Simulation summary

iron copper oxide (Fe3CuO) (Pm-3m, no. 221) by PBEsol -> enthalpy of formation -0.2 eV atom⁻¹
lead rhenium fluoride (PbReF6) (R-3m, no. 166) by SevenNet-0 (machine-learned potential) -> enthalpy of formation -2.1 eV atom⁻¹
HfZr4In (Cmmm) by rev-vdW-DF2 -> enthalpy of formation -0.1 eV atom⁻¹
hafnium zirconium platinum sulfide (HfZrPtS6) (Cm, no. 8) by LDA (remark: doubtful: it includes the strain energy of another functional's geometry) -> enthalpy of formation -1.2 eV atom⁻¹